Calculated properties

α-cristobalite SiO2(101) with 4.9 single silanols per nm², band of the bend of OH bonded to Si (the 2nd highest in wavenumber of 4 such; one mode per cell) at the reacting site after the step O-Ru(C5H5)* + HCOOH → O-Ru(O2CH)* + CpH (earlier: RuCp2 binds at O-H and loses Cp as CpH), 1.6 nm² cell / PBEsol (remark: such values missed their lab check in r2SCAN+rVV10; the product may have lower forms) / harmonic wavenumber: 1000 cm-1
ζ-niobium pentoxide, Ni<sub>Nb</sub> / r2SCAN / unpaired electrons (charge +3): 2 / unpaired electrons (charge +2): 1 / unpaired electrons (charge +1): 0.0 / unpaired electrons (charge 0): 1 / unpaired electrons (charge -1): 0.0 / unpaired electrons (charge -3): 2
the reaction RuCl4* + H* → RuCl3* + HCl* on Ru(0001) precovered with 11.8 H per nm², 1.02 nm² cell / harmonic transition-state theory on rev-vdW-DF2 (remark: this method missed its lab check on clean surfaces' barriers; the barrier may be too high, as the path starts above the reactants' lowest state; the barrier may be too low, as DFT didn't follow the whole path; DFT didn't follow the whole path; may be too fast, as any rise to the separated fragments isn't counted) / log10 of the forward rate constant in s⁻¹ (200 °C, per site at unit coverages): -8.9 / log10 of the forward rate constant in s⁻¹ (300 °C, per site at unit coverages): -4.8 / log10 of the forward rate constant in s⁻¹ (400 °C, per site at unit coverages): -1.9
AlH3(N(CH3)3) adsorbed on Al/Sc-terminated Al3Sc(111) precovered with 5.2 I per nm², 1.16 nm² cell / RPBE//rev-vdW-DF2 (remark: the same calculation in rev-vdW-DF2 missed its lab check on clean surfaces; the layer rearranges into a higher form than its reference, and a lower one may exist) / adsorption energy (negative if bound): 0.16 eV
one He atom on free-standing graphene with a trivacancy, at the transition state for passing through / r2SCAN+rVV10 / harmonic wavenumber of the guest with the sheet held still (highest mode): 836 cm-1 / harmonic wavenumber of the guest with the sheet held still (2nd highest mode): 573 cm-1 / imaginary wavenumber along the path with the sheet held still: 406 cm-1
titanium silicon carbide [P6<sub>3</sub>/mmc, #194], vacancy-mediated migration of Sc, on Si's site, paired with a vacancy of Si / r2SCAN / Bader charge of Sc (at the transition state): 0.83 e / magnetic moment of Sc (at the transition state): 0 μB / relaxation volume (at the transition state): 8.0 Å³ / shortest Sc-Ti distance (at the transition state): 2.52 Å / shortest Sc-Si distance (at the transition state): 2.62 Å / shortest Sc-C distance (at the transition state): 3.22 Å
niobium diboride [P6/mmm, #191], Rh hopping between interstitial positions / PBEsol on r2SCAN geometries (remark: not checked against measurements) / migration barrier (within the (001) plane): 3.46 eV / upper bound on the migration barrier (in all three dimensions): 3.65 eV / solution energy at the highest saddle (against bulk Rh): 9.62 eV / energy of the true interstitial above the lowest form, where it takes a host atom's site: 3.34 eV / migration barrier as a true interstitial, never resting on a host atom's site: 0.17 eV
the fourth transition state in the aqueous cleavage of the Si-O bond of Si(OH)3-OB(OH)3⁻ (a cluster model of borosilicate glass) by HF with HCl, 3 further explicit waters, etchant at 1 mol/L, its parts already together, associative path; at this point: H transfer / B3LYP-D4/C-PCM / Si-O distance (bond to the leaving group): 1.848 Å / magnitude of the imaginary frequency: 339 cm-1
amorphous In-Zn oxide (In:Zn = 2:1), In atom (bonded to 6 O; 3.86 Å from the defect) at interstitial H (charge -1; as H on metal; nearest metals In at 1.8 Å, In at 1.8 Å, In at 3.2 Å, In at 3.5 Å and In at 3.6 Å) / r2SCAN (remark: not checked against measurements; a learned potential made the glass; usually not the lowest form at this charge; includes a lasting rearrangement of the glass; without the cell's charged background, about 0.2 eV higher per unit of positive charge; with the core hole its sign may differ) / initial-state In 1s binding-energy shift (relative to its element's mean in the defect-free film): 0.15 eV / initial-state In 1s binding-energy shift (relative to the same atom without the defect): 0.00 eV
bare monoclinic-phase ZrO<sub>2</sub> (-111) substrate, B atom (bonded to 3 F, and to O of the surface) of intact adsorbed BF3, coverage 0.75 per nm² / HSE06 ΔSCF on r2SCAN+rVV10 geometries (remark: not checked against measurements) / core-level B 1s binding-energy shift (relative to B bonded to 3 F in gaseous BF3): -3.95 eV
amorphous InGaZnO4 with 6.9 OH per nm², band of the O-H stretch of hydrogen-bonded OH bonded to Ga (one mode per cell) at the reacting site after the step O-H* + O-AlMe2* → (O)2AlMe* + CH4 (earlier: AlMe3 monomer binds at O-H and loses Me as CH4), 1.2 nm² cell / PBEsol (remark: one small patch, and a learned potential made the glass; another conformer than in r2SCAN+rVV10; the product may have lower forms) / mean length of the stretching bonds: 0.987 Å
gaseous Pt(vtms)(CO)2, name: dicarbonyl(vinyltrimethylsilane)platinum / binary-encounter-Bethe (BEB) theory on Hartree-Fock orbitals with an ωB97M-V threshold (remark: not checked against measurements) / total electron-impact ionization cross section at 10 eV: 0.180 Å² / total electron-impact ionization cross section at 12 eV: 0.926 Å² / total electron-impact ionization cross section at 15 eV: 3.25 Å² / total electron-impact ionization cross section at 20 eV: 8.73 Å² / total electron-impact ionization cross section at 30 eV: 17.5 Å² / total electron-impact ionization cross section at 50 eV: 25.0 Å²
adsorbate-free GaN(10-10), reaction N2H4(g) → N2H3* + H* (dissociative adsorption; N2H3 goes to the Ga atom and H to the N atom) at two top atoms that face each other across a trough (bare Ga and bare N), 1.32 nm² cell / HSE06-D3(BJ)//r2SCAN+rVV10 (remark: not checked against measurements) / adsorption energy before reaction (negative if bound): -2.11 eV / reaction energy (from the separated reactants to the product): -2.59 eV
MgO(100), clean surface, band of the C-H stretch of CH3 bonded to N (the 2nd highest in wavenumber of 3 such; 2 modes per cell) at the reacting site after the step SiMe3(NMe2) → SiMe3* + NMe2*, 1.4 nm² cell / rev-vdW-DF2 (remark: such values missed their lab check in r2SCAN+rVV10; the product may have lower forms) / harmonic wavenumber (intensity-weighted mean): 2775 cm-1
gas-phase dissociative electron attachment e⁻ + Te(OiPr)2 → Te(OiPr)⁻ + OiPr / r2SCAN-D4//ωB97X-D3(BJ) (remark: not checked against measurements) / thermochemical threshold energy at 0 K: 0.48 eV
InAlP2 (P-4m2) with Be on 12.5% of the Al sites (1.4×10²¹ cm⁻³), ordered alloy, periodic array of neutral dopants, at the undoped r2SCAN lattice, no spin-orbit coupling / LAK on r2SCAN geometries (remark: the same calculation in HSE06 missed its lab check) / optical effective mass (undoped host with as many holes in rigid bands): 0.733 m_e / unscreened plasma energy (undoped host with as many holes in rigid bands): 1.60 eV